When AuGa3As2Se2 (P-4m2) is calculated with HSE06, the formation enthalpy is -0.43 eV atom⁻¹.
We ran r2SCAN on triclinic Ta5VRhNi (P1) and found that its lattice parameter a is 4.988 angstrom, its b is 5.064 angstrom, its c is 5.080 angstrom, its mass density is 14.46 g/cm^3 and its average nearest-neighbor distance is 2.582 angstrom.